{"formula": "YRh4O8 (yttrium rhodium oxide)", "sg": "#166", "xc": "r²SCAN", "opaque-surface solar absorptance α_sol [%]": 78, "visible light transmittance of a 10 nm film [%]": 76, "bandwidth of hyperbolic dispersion [eV]": 0.00, "⟨ε2^inter⟩ (800–2500 nm)": 2.2}